β-Si3N4(0001) surface with 6.0 NH2 and 6.0 NH groups per nm², surface N atom (bonded to 2 H and 2 Si; donating 2 H bonds to N; 1.4 Å below the adsorbate-free surface's top heavy atom) beside the adsorbed product of the step N-MoCl4* + N2H4 → N-MoCl3(NHNH2)* + HCl (earlier: MoCl5 binds at N-H and loses Cl as HCl), 0.67 nm⁻² coverage | HSE06 ΔSCF on r2SCAN+rVV10 geometries (remark: its lab check passed, but had no case like this; the product may have lower forms) | core-level N 1s binding energy (from the vacuum level of the adsorbate-free surface, calibrated to one measured line) 402.90 eV | core-level N 1s binding-energy shift (relative to the substrate's own line) 2.47 eV
unsupported 2-cation-layer HfO2 (111) slab cleaved from the centrosymmetric orthorhombic Pbcn phase, clean slab, indexed to a 4.9 × 5.7 × 5.2 Å bulk cell | one-shot HSE06 on r2SCAN+rVV10 orbitals and geometries (remark: not checked against measurements; the k-mesh can miss a band edge) | ionisation energy (mean of both faces) 7.84 eV | electron affinity (mean of both faces) 2.37 eV | computed band gap (counting any surface states) 5.47 eV
CH2NH adsorbed on Si-terminated PtSi(011) (axes b < a < c) | RPBE//rev-vdW-DF2 (remark: the same calculation in rev-vdW-DF2 missed its lab check) | adsorption energy (negative if bound) -1.48 eV | formation energy (against CH4(g), NH3(g) and H2(g)) 0.98 eV
Si(001)-(2×1) with all other surface sites capped by H, reaction SiH2Cl* + H* → SiH2* + HCl(g) (elimination from an adsorbed fragment; the group's Cl leaves with the other site's H, and its Si atom bonds to that site) at the two atoms of one dimer (Si-SiH2Cl and Si-H), surface supercell of 2.36 nm² | ωB97M-V//r2SCAN+rVV10 (remark: not checked against measurements) | reaction energy (to the separated products) 2.30 eV | reaction energy (to the adsorbed products, before desorption) 2.06 eV | desorption energy of the gaseous product 0.24 eV
aluminum nitride (AlN), N vacancy, total magnetic moment 1 μB for q = 0 and 0 μB for q = -1 | r2SCAN (remark: the spin is unsure; this method missed its lab check) | transition level above valence band (0/-1) 4.29 eV | transition level below conduction band (0/-1) 0.61 eV
4H-silicon carbide, F on the C site, C k-site, spin moment 0 μB at q = +3, 1 μB at q = +2, not the ground-state structure at q = +3 but a metastable one | HSE06 (remark: one charge is never the lowest (negative U); such energies were too low in their lab check) | vertical emission energy if radiative (electron capture at charge +3) 1.59 eV | vertical photoionization energy (electron release from charge +2) 2.61 eV | vertical emission energy if radiative (hole capture at charge +2) 0.53 eV | vertical photoionization energy (hole release from charge +3) 1.55 eV
surface reaction SiCl_ads + H_ads → HCl_ads + Si_ads on Ir(111) | RPBE//rev-vdW-DF2 (remark: not checked against measurements) | reaction energy (each species adsorbed separately) 1.90 eV
pristine W(110), pentakis(dimethylamido)tantalum adsorbed on a full inhibitor layer of aniline (bound by aniline → C6H6N* + ½ H2; 2.0 per nm²), supercell area of 1.48 nm² | transition-state theory on rev-vdW-DF2//r2SCAN+rVV10 (remark: not checked against measurements; with estimated vibrations) | Arrhenius activation energy of molecular desorption (250 °C) 0.84 eV | log10 of the rate constant of molecular desorption in s⁻¹ (150 °C) 9.6 | log10 of the rate constant of molecular desorption in s⁻¹ (250 °C) 11.5 | log10 of the rate constant of molecular desorption in s⁻¹ (350 °C) 12.8
InP (F-43m) at 6.25% Bi occupancy of the P site (1.2×10²¹ Bi atoms per cm³), neutral dopant repeated periodically, cell clamped at the dopant-free r2SCAN+rVV10 lattice, SO coupling ignored | TASK on r2SCAN geometries (remark: not checked against measurements) | shift on doping of the lowest level into which the valence band edge splits -0.695 eV | spectral weight of the lowest level into which the valence band edge splits 13 % | shift on doping of the second-lowest level into which the valence band edge splits 0.219 eV | spectral weight of the second-lowest level into which the valence band edge splits 85 %
an O vacancy near the interface of amorphous Al2O3 on ZnO(11-20), 0.5 Å into the amorphous Al2O3 from interface 1, total charge 0, reaction: the O vacancy + H2 → 2 H on its cations | HISS (remark: one path at one site in one model; the products have a lower arrangement; not checked against measurements) | energy of the final state relative to the neutral site alone and H2 in the gas -0.13 eV
diffusion of the interstitial H in bulk CsCl-type RhAl | r2SCAN (remark: not checked against measurements) | migration barrier 0.34 eV
non-bridging O bonded to one Al near the a-Al2O3/1L WSe2 interface, 1.0 Å into the a-Al2O3 from interface 2 | HSE06+D3(BJ) (remark: one site in one model) | net spin moment (charge state 0) 1 μB | length of the O atom's shortest bond, to Al (charge state 0) 1.788 Å | intrinsic atomic orbital (IAO) charge of the O atom (charge state 0) -0.59 e | largest Hirshfeld spin of one atom, on O (charge state 0) 0.80 μB
PtTe [R-3m], relaxed using the r2SCAN functional | LAK (remark: without dispersion, so weakly bound layers or chains may lie too far apart) | product ρλ of resistivity and mean free path (constant mean free path, along a) 10.4 ×10⁻¹⁶ Ω m² | product ρλ of resistivity and mean free path (constant mean free path, along c) 20.5 ×10⁻¹⁶ Ω m² | product ρλ of resistivity and mean free path (constant mean free path, from the conductivity's mean over directions) 12.5 ×10⁻¹⁶ Ω m²
L12 Ag3In, relaxed using the r2SCAN functional | LAK + Boltzmann transport with a constant relaxation time (remark: the same calculation in r2SCAN missed its lab check on Hall coefficients for a constant mean free path) | ordinary weak-field Hall coefficient at 295 K (negative if electron-like) -0.269 ×10⁻¹⁰ m³/C
monoclinic HfO2(001) slab supported on non-crystalline SiO2, O atom (bonded to 3 Hf at 2.02 to 2.09 Å; 2.9 Å from the defect's centre; 3.2 Å into the monoclinic HfO2 from the interface) at an O vacancy with added 2 H (charge -2; 1.2 Å into the monoclinic HfO2 from the interface) in a stack | HSE06 (remark: one small model of the interface) | intrinsic-atomic-orbital (IAO) charge of O (ground state) -0.72 e
Cl on O's site in amorphous In-Zn oxide (In:Zn = 2:1), mean over sites | HSE06 (relaxed in HSE06) (remark: a learned potential made the glass; not checked against measurements; some sites trap no further electrons; some of its traps are shallow in r2SCAN, and may ionise in a larger cell) | transition level below conduction band (+1/-1) -1.05 eV
CC(O)CHC(C)O adsorbate on Mo(111) | rev-vdW-DF2 | net Bader charge on the adsorbate -3.11 e | work function change on adsorption (one adsorbate per 1.2 nm²) 0.08 eV | highest harmonic wavenumber of the adsorbate 3050 cm-1
first transition state in the aqueous oxidation of the Si-H bond of Si(OSiH3)3-H (a cluster model of silicon's native oxide) by H2O2 with H3O⁺, 3 further explicit waters, etchant at 1 mol/L, its parts already together, multistep oxidation; at this point: Si-O forms and 2 H transfers | B3LYP-D4/C-PCM | Si-H distance (bond to the leaving group) 1.477 Å | magnitude of the imaginary frequency 464 cm-1 | Si-O distance (forming bond) 1.926 Å | angle between the forming bond and the bond to the leaving group 78 degrees
an adatom of Ti on free-standing monolayer 2H-WSe2 | rev-vdW-DF2 (remark: the same atoms are lower as another defect; not checked against measurements) | binding energy of the free neutral atom to the sheet (positive if bound) 1.82 eV
clean Si(001)-(2×1) with one subsurface Ge atom just below the reaction site, reaction AsH3(g) → AsH2* + H* (dissociative adsorption) at the two atoms of one dimer (bare Si and bare Si), surface supercell of 2.36 nm² | transition-state theory on RPBE//r2SCAN+rVV10 (remark: r2SCAN+rVV10 missed its lab check on barriers) | log10 of the rate constant of crossing the barrier in s⁻¹ (from the adsorbed state, 800 °C) 10.5 | log10 of the rate constant of crossing the barrier in s⁻¹ (from the adsorbed state, 1000 °C) 10.8
1,3-dimethylimidazol-2-ylidene adsorbed on α-cristobalite SiO2(101) with 2.4 OSiMe3 and 2.4 OH per nm², coverage 0.61 per nm², intact | rev-vdW-DF2//r2SCAN+rVV10 (remark: not checked against measurements; distant slab atoms move, so it may depend on the cell's size; one of several forms of this termination) | adsorption energy (negative if bound) -1.06 eV
gaseous VMe3, name: trimethylvanadium | PBE0-D3(BJ)//ωB97X-D3(BJ) (remark: the singlet is spin-contaminated, so the true gap is probably about twice this) | electronic energy of the singlet relative to the triplet 0.40 eV
first transition state in the aqueous cleavage of the Si-N bond of Si(NHSiH3)2F-NHSiH3 (a cluster model of silicon nitride) by NH2OH (by its O), 3 further explicit waters, etchant at 1 mol/L, associative path; at this point: Si-O forms | ωB97M-V/SMD//B3LYP-D4 | Si-N Wiberg bond order (bond to the leaving group) 0.78 | intrinsic atomic orbital charge on the central Si 1.81 e | intrinsic atomic orbital charge on the leaving N -1.18 e | Si-O Wiberg bond order (forming bond) 0.12
CH3N(CH3)CH2CN(CH)CH3 adsorbed on CoAl(110) exposing both Al and Co atoms | RPBE//rev-vdW-DF2 (remark: the same calculation in rev-vdW-DF2 missed its lab check) | formation energy (against CH4(g), NH3(g) and H2(g)) 8.41 eV
In,Ta-codoped polar orthorhombic HfO2 (Pca2₁) with 3.12% In and 3.12% Ta on the cation sites, unstressed, one Hf30InTaO64 SQS, uniform polarization inversion, polar → tetragonal → reversed polar | r2SCAN+rVV10 | volume per cation site (at the transition state) 33.25 Å³ | computed band gap (at the transition state) 4.48 eV
second intermediate in the aqueous cleavage of the Si-O bond of Si(OH)2-O in the ring Si(OH)2O(SiH2O)2 (a cluster model of strained SiO2) by acid hydrolysis with H3O⁺, 3 further explicit waters, etchant at 1 mol/L, associative path; at this point: adduct | ωB97M-V/SMD//B3LYP-D4 | Si-O Wiberg bond order (bond to the leaving group) 0.35 | intrinsic atomic orbital charge on the central Si 1.89 e | intrinsic atomic orbital charge on the leaving O -0.86 e
Ga-Zn-O in the amorphous phase (Ga:Zn at. ratio 1:5), 12 Ga atoms, quenched, defect-free, sample ID 2 | r2SCAN (remark: such values missed their lab check; a learned potential made the glass) | mean size of the quadrupole coupling C_Q of ⁷¹Ga (over all) 17.9 MHz
tungstenite (tungsten disulfide) [P63/mmc], Cu in an interstitial position | r2SCAN+rVV10 with HSE06 band edges (remark: a lower state may be missing) | highest stable charge 1 e | lowest stable charge 0.00 e
InGaZnO4 in a low-density amorphous state at 5.53 g/cm³, O atom (bonded to 3 In and 1 Ga; 3.66 Å from the defect) at interstitial H (charge +1; as a hydroxyl; nearest metals In at 2.6 Å, In at 2.6 Å, In at 2.7 Å, Ga at 2.8 Å and Ga at 2.8 Å) | r2SCAN (remark: such values missed their lab check; a learned potential made the glass; includes a lasting rearrangement of the glass) | quadrupole coupling C_Q of ¹⁷O -1.66 MHz | field-gradient asymmetry η 0.49
c-boron phosphide, F on the P site, charge state +1, 1 unpaired electron, off-center F | r2SCAN | displacement of F from the lattice site 0.54 Å
the gas-phase reaction cyclo[C(CH3)(SiH3)CHCHCHCH] → cyclo[C(CH2)CHCHCHCH] + SiH4 | PBE0-D3(BJ) (remark: the same calculation in ωB97M-V missed its lab check on main-group barriers) | activation enthalpy at 298 K (one step) 280.4 kJ/mol | activation entropy at 298 K and 1 bar (one step) -3 J/(mol K)
reaction BrF5(g) → BrF4(g) + F(g) | r2SCAN-D4//ωB97X-D3(BJ) (remark: not checked against measurements) | bond dissociation energy at 0 K 2.37 eV